{"compound": "orthorhombic NiSi(001) with a HfO2(001) [Pbca] overlayer", "method": "r2SCAN+rVV10", "remark": "this method missed its lab check", "ion-clamped dielectric constant of the film perpendicular to its plane": 4.78}
{"compound": "crystalline Al3Ti electrode on amorphous HfSiO4", "method": "r2SCAN", "remark": "a learned potential made the glass", "electrode work function (WF) after interface cleavage [eV]": 4.006, "unrelaxed interfacial separation energy per unit area [J m-2]": 1.303}
{"compound": "cubic AlP(110) with a tetragonal BaWO4(001) overlayer", "method": "r2SCAN+rVV10", "work per unit area to separate the interface into two free surfaces [J m-2]": 0.80, "smallest cross-interface atomic separation [Å]": 1.83, "interface dipole (ID) [eV]": -1.95}
{"compound": "P63/mmc MoSe2(0001) on I4/mmm Tb2O2Te(101)", "method": "r2SCAN+rVV10", "work per unit area to separate the interface into two free surfaces [J m-2]": 0.51, "smallest cross-interface atomic separation [Å]": 3.04, "interface dipole (ID) [eV]": 1.19}
{"compound": "Si(001) covered by TaSi2, with interfacial Sb", "method": "r2SCAN with HSE06 band edges", "remark": "this method failed its lab check", "φ_Bn [eV]": 0.39, "φ_Bp [eV]": 0.73}
{"compound": "Hg0.5625Cd0.3125Mg0.125Te/CdTe heterojunction, strained to CdTe (110)", "method": "HSE06 + SOC", "electron barrier from Hg0.5625Cd0.3125Mg0.125Te into CdTe [eV]": 0.561, "hole barrier from Hg0.5625Cd0.3125Mg0.125Te into CdTe [eV]": 0.199, "calculated band gap of Hg0.5625Cd0.3125Mg0.125Te [eV]": 0.507, "calculated band gap of CdTe [eV]": 1.266}
{"compound": "hexagonal Be(0001) with a rhombohedral HgIn(01-12) overlayer", "method": "r2SCAN+rVV10", "work per unit area to separate the interface into two free surfaces [J m-2]": 1.44, "smallest cross-interface atomic separation [Å]": 2.55, "contact potential difference (CPD) [eV]": -1.48}
{"compound": "Fddd BaAu2P4(111) on I-42d AgInS2(103)", "method": "r2SCAN+rVV10 with HSE06 band edges", "hole barrier from BaAu2P4 into AgInS2 [eV]": 0.61, "electron barrier from AgInS2 into BaAu2P4 [eV]": -0.08}